PBEsol predicts that RuZrNbN2 (ruthenium zirconium niobium nitride) (R3m) has a formation energy from the elements of -0.9 eV atom⁻¹.